Computed values

Al* on Ru(0001) with 13.2 pre-adsorbed Al* per nm², surface cell area 1.59 nm²
functional: optB88-vdW//rev-vdW-DF2
remark: the same calculation in rev-vdW-DF2 missed its lab check on clean surfaces; the surface itself rearranges; the search may have missed a lower arrangement of the layer; the clean surface's cell may differ in width
change in adsorption energy from the clean surface (positive if weaker): 0.31 eV

Ge, (P_Ge–Sb_Ge) defect complex, total spin moment of 1 μB in the +1 charge state and 0 μB in the 0 charge state
functional: DD-r²SCAN
remark: one charge is never the lowest (negative U); it has rearranged away from the named sites; the pair isn't bound at some charges; one vibration describes it poorly; from an extrapolated curve; such barriers missed their lab check, and real ones can be far lower
classical capture barrier from the configuration-coordinate curves (electron capture at charge +1): 0.00 eV
Marcus capture barrier (electron capture at charge +1): 0.01 eV
Marcus capture barrier (hole capture at charge 0): 0.02 eV

Mg-doped InAlP2 (P-4m2, 3.12% of Al sites substituted, 3.4×10²⁰ cm⁻³), atomically ordered alloy, neutral dopants on a regular lattice, r2SCAN cell of the dopant-free crystal, SOC off
functional: LAK on r²SCAN geometries
remark: not checked against measurements
dopant scattering potential for holes (rms matrix element times cell volume, between states 0.48 Å⁻¹ apart and 0.17 eV from the band edge): 100 eV Å³

InGaZnO4 (amorphous, surface OH: 6.9 nm⁻²), band of the O-H stretch of hydrogen-bonded OH bonded to Ga and In (one mode per cell) at the reacting site after the step O-H* + HfCl4 → O-HfCl3* + HCl, cell area 1.2 nm²
functional: rev-vdW-DF2
remark: one small patch, and a learned potential made the glass; the product may have lower forms
mean length of the stretching bonds: 1.003 Å

HCOOH on Mo(110) with 1.7 preadsorbed C6H6 per nm², surface cell area 1.75 nm²
functional: r²SCAN+rVV10//rev-vdW-DF2
remark: the same calculation in rev-vdW-DF2 missed its lab check on clean surfaces
adsorption energy (negative if bound): -1.92 eV

InAs, Au_In center, uncharged, 2 unpaired e⁻
functional: PBEsol
remark: from a small supercell, whose images affect the defect strongly; the host's gap nearly or wholly closes in this functional
stretching force constant between Au and As (the 4 nearest As): 4.3 eV/Å²

amorphous oxide of In and Ga in the atomic ratio 3:1, O atom (bonded to 2 In and 1 Ga; 3.25 Å from the defect) at interstitial H (charge -1; as a hydroxyl; nearest metals Ga at 2.3 Å, In at 2.4 Å, Ga at 2.6 Å, In at 2.6 Å and In at 3.4 Å)
functional: HSE06 on r²SCAN geometries
remark: such values missed their lab check; a learned potential made the glass; it may ionize in a larger cell; metals trap two of the electrons, and in HSE06 such forms are almost never as stable as charge +1
quadrupole coupling C_Q of ¹⁷O: 5.51 MHz

SiO2(101) (α-cristobalite), 4.9 nm⁻² single silanols + 2.5 nm⁻² added HCl, one impact of a neutral 50 eV Ar atom, incident along the normal, aimed at a point 0.1 Å from the highest Si atom, on a line that passes 1.16 Å from H 0.5 Å above the top and 0.81 Å from O 0.1 Å below the top, slab at 0 K, depths below the host's highest atom, negative above it
functional: r²SCAN molecular dynamics
remark: the slab is thin for this impact; one trajectory, not a mean
depth of the projectile (at 22.9 fs): -0.62 Å
depth of the projectile (at 28.7 fs): -0.05 Å
depth of the projectile (at 75.3 fs): 0.31 Å
depth of the projectile (at 126.3 fs): -0.69 Å
depth of the projectile (at 180.5 fs): -2.04 Å
depth of the projectile (at 254.9 fs): -3.89 Å

CH3I* on Si-terminated ZrSi2(021) (c < a < b)
functional: r²SCAN+rVV10//rev-vdW-DF2
remark: the same calculation in rev-vdW-DF2 missed its lab check
adsorption energy (negative if bound): -0.74 eV
formation energy (against CH4(g), HI(g) and H2(g)): -0.01 eV

a-Si3N4 with 4.3 NH2 sites/nm² and 4.3 NH sites/nm², band of the rock of CH3 bonded to Si (the highest in wavenumber of 4 such; 3 modes per cell) at the reacting site after the step N-H* + SiMe3(NMe2) → N-SiMe3* + HNMe2, cell area 1.2 nm²
functional: r²SCAN+rVV10
remark: not checked against measurements; one small patch, and a learned potential made the glass; the product may have lower forms
infrared intensity (per cell, field normal to the surface): 73 km/mol

monoclinic HfO2 (space group P21/c), S on O's site next to S on O's site, charge -1, spin 1/2, on the O site with 3 Hf at a mean 2.08 Å and the O site with 3 Hf at a mean 2.08 Å, about C1 symmetry, nucleus: Hf with 7 O at 2.07 to 2.29 Å, 3.09 Å from the atom with the most spin
functional: HSE06
remark: hardly checked against measurements for such a metal; the orbital term is left out, and may be large; the isotropic part lacks core polarization
isotropic ¹⁷⁷Hf hyperfine coupling a: -12.9 MHz
axial ¹⁷⁷Hf hyperfine coupling b (A∥ = a + 2b): 5.95 MHz

CH3CHCHN(CH3)CH3 adsorbed on Al/Cu-terminated θ-CuAl2(101)
functional: rev-vdW-DF2
remark: this method missed its lab check
adsorption energy (negative if bound): -0.94 eV
formation energy (against CH4(g), NH3(g) and H2(g)): 4.05 eV